- Mn₄SSe₃ [Amm2, orthorhombic], in the Zn₄SSe₃ lattice: PBEsol+DMFT largest paramagnetic-state d-shell local moment at long times 4.732 Bohr magnetons, largest instantaneous d-shell magnetic moment 4.760 Bohr magnetons
- HfNi2As2 [I4/mmm]: PBEsol+DMFT largest paramagnetic-state d-shell local moment at long times 0.048 Bohr magnetons, largest instantaneous d-shell magnetic moment 0.965 Bohr magnetons, mass enhancement m*/m 1.172
- BaLaTi2O5 [P4/mmm]: PBEsol+DMFT largest paramagnetic-state d-shell local moment at long times 0.190 Bohr magnetons, largest instantaneous d-shell magnetic moment 1.336 Bohr magnetons, mass enhancement m*/m 1.339
- Mn₃Ni₅ [Cmmm, orthorhombic]: PBEsol+DMFT largest paramagnetic-state d-shell local moment at long times 3.425 Bohr magnetons, largest instantaneous d-shell magnetic moment 3.605 Bohr magnetons
- Ta2Co [I4/mcm], -1.6% uniaxial strain along [001]: PBEsol+DMFT largest paramagnetic-state d-shell local moment at long times 0.065 Bohr magnetons, largest instantaneous d-shell magnetic moment 1.435 Bohr magnetons, mass enhancement m*/m 1.078
- Zr₃VSb₂As₂ [P-6m2, hexagonal]: PBEsol+DMFT largest paramagnetic-state d-shell local moment at long times 1.801 Bohr magnetons, largest instantaneous d-shell magnetic moment 2.500 Bohr magnetons
- IrCu₂Ni [I4/mmm, tetragonal], -2.4% (100) biaxial strain: PBEsol+DMFT largest paramagnetic-state d-shell local moment at long times 0.264 Bohr magnetons, largest instantaneous d-shell magnetic moment 1.023 Bohr magnetons, mass enhancement m*/m 1.317
- Mn₂Ti₂CSi₂ [I4/mmm, tetragonal], in the Mn₂Zr₂CSi₂ lattice: PBEsol+DMFT largest paramagnetic-state d-shell local moment at long times 1.026 Bohr magnetons, largest instantaneous d-shell magnetic moment 2.124 Bohr magnetons, mass enhancement m*/m 2.165
- MnNiZn₆ [I4/mmm, tetragonal], pressurized to 6 GPa: PBEsol+DMFT largest paramagnetic-state d-shell local moment at long times 1.839 Bohr magnetons, largest instantaneous d-shell magnetic moment 2.526 Bohr magnetons, mass enhancement m*/m 2.761
- Fe₅Co₂Ni₅ [C2/m, monoclinic], [010]–[001] shear strain: +3.38%: PBEsol+DMFT largest paramagnetic-state d-shell local moment at long times 2.253 Bohr magnetons, largest instantaneous d-shell magnetic moment 2.594 Bohr magnetons
- Pt₅Ni₄Co [P4/mmm, tetragonal]: PBEsol+DMFT largest paramagnetic-state d-shell local moment at long times 1.226 Bohr magnetons, largest instantaneous d-shell magnetic moment 1.774 Bohr magnetons, mass enhancement m*/m 1.919
- NiSeO₃ (nickel(II) selenite) [Pnma, orthorhombic], -4.5% (001) biaxial strain: PBEsol+DMFT (remark: not the ground state) largest paramagnetic-state d-shell local moment at long times 1.879 Bohr magnetons, largest instantaneous d-shell magnetic moment 1.913 Bohr magnetons